| crystal | space group | method | average volume per atom [Å³/atom] |
|---|---|---|---|
| lithium selenide LiSe2 | Pa-3 | r²SCAN-L | 21.8 |